Simulation summary

According to r²SCAN-D4//ωB97X-D3(BJ), the gas-phase dissociative electron attachment e⁻ + GeMe3(CH2tBu) → GeMe2(CH2tBu) + CH3⁻ (remark: not checked against measurements) has a thermochemical threshold Eth(0 K) of 3.23 eV.
At the RPBE level, grain boundary diffusion of Ga along the Σ7 (321)[1̄11] symmetric tilt boundary in fcc Au (remark: the same calculation in r2SCAN missed its lab check) shows a Q ∥ [1̄11] (incl. any defect formation) of 0.62 eV, a Q ∥ [14̄5] (incl. any defect formation) of 0.62 eV, a change in diffusion activation energy from bulk to boundary (direction of lowest activation energy) of 0.08 eV and a Qgb,min − Q_bulk + E_seg of -0.35 eV.
According to a collision-limit estimate on r²SCAN-D4//PBE0-D3(BJ), the gas-phase reaction [Ge(NEtMe)2]2 → 2 Ge(NEtMe)2 (remark: not checked against measurements; at the collision or kT/h limit) has a log10 k∞ (s⁻¹), upper bound, 300 °C of 13.1.
According to DFT (PBEsol), the perovskite phase of NaTaO₃ ((001) film at -2% biaxial strain, space group Pnma, pseudocubic axes a ≤ b) (remark: the same calculation in r2SCAN+rVV10 missed its lab check; r2SCAN+rVV10 missed a lab check of how strain shifts anatase's soft mode; the soft mode is very sensitive to the pseudopotentials) has a polar soft-mode frequency ωSM along a of 98 1/cm, a soft-mode frequency (E ∥ b) of 98 1/cm, an ω_soft (E ∥ c) of 19 1/cm, a soft-mode dielectric strength normalised to the sum over all polar phonons (E ∥ a) of 0.31, a Δε_soft/ε_ion along b of 0.31 and a relative weight of the soft mode in the phonon part of the permittivity (E ∥ c) of 0.99.
At the scalar-relativistic ωB97M-V level, the isolated neutral V–Os diatomic system (lowest electronic state found, relative to the separate atoms) (remark: not checked against measurements) shows an interaction energy ΔE_int at 0.7 Å of 675.4 eV, an interaction energy ΔE_int at 0.8 Å of 379.4 eV and an interaction energy ΔE_int at 0.9 Å of 217.7 eV.
According to hybrid DFT (HSE06), the Ag_Zr defect in ferroelectric orthorhombic ZrO₂ has a ZPL (e⁻ capture at q = -2) of 2.85 eV, a lattice relaxation energy for electron capture by the -2 charge state of 1.09 eV, a mean phonon energy of the q → q − 1 electron-capture transition with q = -2 of 65 meV, a Huang–Rhys factor S (lower bound, electron capture, q = -2) of 16.7, a classical electron capture barrier ΔEb (initial charge -2) of 0.72 eV and an emission peak energy for radiative electron capture in charge state -2 of 1.77 eV.
According to RPBE//rev-vdW-DF2, AlH3Cl adsorbed on Al/Sc-terminated Al3Sc(111) (remark: the same calculation in rev-vdW-DF2 missed its lab check; some starts fell apart, so it may be short-lived) has a ΔEf (vs. Al(s), HCl(g), H₂(g)) of -1.22 eV.
According to r²SCAN+rVV10, the reaction O-H* + MoO2Cl2 → O-MoOCl2(OH)* on amorphous InGaZnO4 with 6.9 OH per nm² (1.16 nm² cell) (remark: one patch of a glass that a learned potential made; the slab has a lower form) has a minimum possible magnitude of the transition state's imaginary frequency of 611 1/cm.
At the DFT (r2SCAN) level, amorphous In_3Ga_1O_x (remark: a learned potential made the glass) shows a fraction of Ga atoms with coordination number 4 of 57 %, a fraction of Ga atoms with coordination number 5 of 37 % and a fraction of Ga atoms with coordination number 6 of 6 %.
At the r²SCAN+rVV10//rev-vdW-DF2 level, CHCHCH₂O(a) → CCHCH₂O(a) + H(a) on the Co(0001) facet (remark: not checked against measurements) shows a reaction energy for separately adsorbed reactants and products of -0.37 eV.
At the LC-ωPBE-D3(BJ)/SMD//B3LYP-D4 level, the aqueous reaction NH3 + Mo(O)2(OH)(OMo(O)2(OH)) → Mo(O)2(OH)(NH2) + Mo(O)2(OH)2 (undissociated molecules at 1 mol/L in pure water, no explicit solvent) (remark: checked against only a few measurements) shows a free energy of reaction ΔGr (T = 25 °C) of 3.3 kJ mol⁻¹.
At the r²SCAN+rVV10 level, wurtzite ZnO with Mg on 33.3% of the cation sites ((0001) film at -2% biaxial strain, one quasi-random Zn32Mg16O48 cell) (remark: not checked against measurements) shows an a-axis lattice constant of 3.174 Å and a cell length c of 5.266 Å.
According to PW6B95-D3(BJ)//ωB97X-D3(BJ), the gas-phase reaction MoOF4 + Si(OH)(OSiH3)3 → MoO(OSi(OSiH3)3)F3 + HF (second reactant: a molecular model of a lone silanol; surface modeled: silica) (remark: not checked against measurements; the new group bends back onto the metal, which a surface may not allow) has a H(products) − H(reactants) at 298 K of -20.9 kJ mol⁻¹.
At the optB88-vdW//rev-vdW-DF2 level, the reaction C2H6* → C2H5* + H* on Al-terminated θ-CuAl2(001) (remark: not checked against measurements) shows a reaction energy for separately adsorbed reactants and products of 0.17 eV.
At the transition-state theory on ωB97M-V//r²SCAN+rVV10 level, the ligand transfer F* + AlCl3 → Cl* + AlFCl2, which hands Cl to a top Si atom (originally bonded to 3 O and 1 F) on α-cristobalite SiO₂(101) with an F coverage of 4.9 nm⁻² (1.63 nm² cell) (remark: r2SCAN+rVV10 missed its lab check on barriers; a higher saddle may lie on the way; the products lie above the transition state) shows a log10 r (r in s⁻¹ per free site) from the gas phase at 1 Torr, 150 °C of -2.6, a log10 r (r in s⁻¹ per free site) from the gas phase at 1 Torr, 250 °C of -1.9, a log10 r (r in s⁻¹ per free site) from the gas phase at 1 Torr, 350 °C of -1.5, a log10 of the rate constant (s⁻¹) from the adsorbed state at 150 °C of 1.3, a log10 of the rate constant (s⁻¹) from the adsorbed state at 250 °C of 3.3 and a log10 of the rate constant (s⁻¹) from the adsorbed state at 350 °C of 4.7.
At the scalar-relativistic CCSD(T) level, the isolated neutral V–Te diatomic system (lowest electronic state found, relative to the separate atoms) (remark: not checked against measurements) shows an interaction energy ΔE_int at 0.4 Å of 3662.9 eV, an interaction energy ΔE_int at 0.45 Å of 2661.7 eV, an interaction energy ΔE_int at 0.5 Å of 1967.1 eV, an interaction energy ΔE_int at 0.6 Å of 1077.7 eV, an interaction energy ΔE_int at 0.7 Å of 629.1 eV and an interaction energy ΔE_int at 0.8 Å of 394.5 eV.
At the hybrid DFT (HSE06) level, orthorhombic PtLuSi (Pnma, orthorhombic) (r2SCAN structure, axes b < a < c) shows a Fermi velocity averaged over the Fermi surface of 7.22 ×10⁵ m/s.
At the r²SCAN-D4//ωB97X-D3(BJ) level, the gas-phase ion-pair formation e⁻ + guan → CH3CHNC(N(CH3)2)NCH(CH3)2⁺ + CH3⁻ + e⁻ (parent molecule: the neutral radical of the N,N'-diisopropyl-2-dimethylamidoguanidinato ligand) (remark: not checked against measurements) shows a thermochemical threshold Eth(0 K) of 8.03 eV.
According to r²SCAN on r²SCAN+rVV10 geometries, 2H-WSe₂:Nb (P63/mmc, [Nb] = 3.2×10²⁰ cm⁻³, 2% of W sites) (bulk layered crystal, periodic array of neutral dopants, at the undoped r2SCAN+rVV10 lattice, no spin-orbit coupling) (remark: not checked against measurements) has a Fermi level depth below the valence band maximum (undoped host, rigid-band approximation, same hole concentration) of 0.200 eV and a Fermi-level density of states N(EF) for the same number of holes in rigid host bands of 2.5e+21 per eV per cm³.
According to PBE0-D3(BJ), the gas-phase reaction PbCl3 → PbCl2 + Cl has a bond dissociation enthalpy (BDE) at 298 K of 116.3 kJ mol⁻¹ and a reaction entropy ΔSr (298 K, 1 bar) of 119 J/(mol K).
According to transition-state theory on r²SCAN+rVV10, the reaction O-H* + MoO2Cl2 → O-MoO2Cl* + HCl at a full inhibitor layer of butyl(dimethylamino)dimethylsilane (bound by SiMe2(nBu)(NMe2) + H* → SiC6H15* + C2H7N; 2.7 per nm²) on a-Al₂O₃ (7.2 OH/nm²) (1.11 nm² cell, gas at 10 Pa) (remark: not checked against measurements; one patch of a glass that a learned potential made; the slab has a lower form; with estimated vibrations) has an Arrhenius parameter Ea for the rate constant from the adsorbed state at 400 °C of 1.50 eV, a log10 of the prefactor of the reaction from the adsorbed state in s⁻¹ at 400 °C of 11.4, a log10 of the first-order rate constant for reaction of the adsorbed species, in s⁻¹, at 400 °C of 0.2, a common logarithm of the rate coefficient for the reverse process (per second) at 400 °C of 10.8 and a log10 of the reactive sticking coefficient at 400 °C of -13.8.
At the ωB97M-V//ωB97X-D3(BJ) level, the gas-phase dissociative ionization e⁻ + InMe(PH3) → InMe⁺ + PH3 + 2 e⁻ (remark: not checked against measurements) shows a thermochemical threshold Eth(0 K) of 7.53 eV.
According to PBEsol + non-self-consistent spin-orbit coupling on rescaled r²SCAN geometries, a free-standing 0.19 nm thick (0001) film of Pd2Si (P-62m) (1 atomic layer, both faces Pd/Si-terminated and cut 1.75 Å above the next Pd/Si layer, 300 K, current along [11-20]) (remark: not checked against measurements) has a width-normalised Sharvin conductance GSh/W of 2.97 G₀/nm, a ballistic conductance per unit cross-sectional area of 1.19 ×10¹⁵ S/m², a ballistic conductance per unit area normalised by its bulk value of 3.40 and a conductivity relative to bulk at the same constant relaxation time of 3.81.
At the rev-vdW-DF2 level, the band of the bend of OH bonded to three Zn (mixed with the wag of OH2 bonded to Zn; the lower in wavenumber of 2 such; 4 modes per cell) on hydroxylated wurtzite ZnO(101̄0) surface with 3.0 terminal OH, 3.0 bridging OH and 3.0 adsorbed H₂O per nm² (1.3 nm² cell) (remark: such values missed their lab check in r2SCAN+rVV10) shows an intensity-weighted average harmonic wavenumber of 1012 1/cm.